Computed values

Rh (space group Fm-3m), cleavage through a sheet of Sn on Rh sites in the (111) plane, 4.0 Sn per nm² or 1 per 4 primitive cells of the plane, neutral cell, cut between atomic planes 2.19 Å apart / PBEsol on rescaled r²SCAN geometries (remark: the same calculation in r2SCAN missed its lab check) / change in the relaxed work of separation per Sn atom (its segregation energy from the crystal to the new surface, negative if it embrittles) -1.33 eV / relative change in the relaxed work of separation (from the pure crystal's) -17.6 %